Simulation summary

Within PBEsol, A15 Nb3Ge [Pm-3n] is found to have a density of states within about 0.4 eV of the Fermi level of 1.110 states/eV per atom.